Computed values

At the the Bethe-Salpeter equation for an X-ray absorption spectrum (on r2SCAN's bands) level, CuLu₃O₆ (space group P1̄, no. 2) (remark: at one of O's 3 sites) shows an O K-edge XANES first-peak cross section (BSE) of 1.54 Mb.

According to the Bethe-Salpeter equation for an X-ray absorption spectrum (on r2SCAN's bands), KDy(CO3)2 (space group C2/c) (remark: at one of O's 3 sites) has an O K-edge XANES first-peak cross section (BSE) of 1.48 Mb.

At the the Bethe-Salpeter equation for an X-ray absorption spectrum (on r2SCAN's bands) level, Ba2YBiO6 (space group Fm-3m) shows an O K-edge XANES first-peak cross section (BSE) of 1.53 Mb.

At the the Bethe-Salpeter equation for an X-ray absorption spectrum (on r2SCAN's bands) level, Bi₂ErO₄I (space group P4/mmm, no. 123) shows an O K-edge XANES first-peak cross section (BSE) of 2.21 Mb.

According to the Bethe-Salpeter equation for an X-ray absorption spectrum (on r2SCAN's bands), Cu₂Nd₄O₇ (space group C2/m, no. 12) (element: O, site: O3) (remark: at one of O's 4 sites) has an O K-edge XANES first-peak cross section (BSE) of 1.48 Mb.

According to the Bethe-Salpeter equation for an X-ray absorption spectrum (on r2SCAN's bands), DySnO3Cl (space group C2/m) (element: O, site: O3) (remark: at one of O's 3 sites) has an O K-edge XANES first-peak cross section (BSE) of 1.56 Mb.

At the the Bethe-Salpeter equation for an X-ray absorption spectrum (on r2SCAN's bands) level, PKU-5 (Al4B6O15) (remark: at one of O's 5 sites) shows an O K-edge XANES first-peak cross section (BSE) of 1.00 Mb.